First-principles data

r²SCAN+rVV10 predicts that initially bare 4H-SiC(11-20), after adsorbing 1.9 F per nm² (1.07 nm² cell) (remark: from a provisional projection) has an average Si-C back-bond ICOHP before surface modification (bonds that stay intact, surface Si that receives 1 added F) of -8.46 eV and an average Si-C back-bond ICOHP after surface modification (unbroken bonds, surface Si with 1 added F) of -7.64 eV.